Simulation summary

vdW-DF-cx predicts that Pd2SeS (space group P42) (remark: doubtful: it includes the strain energy of another functional's geometry) has an E_mix (ref. PdSe and PdS, both P42/m) of 31.58 meV/atom.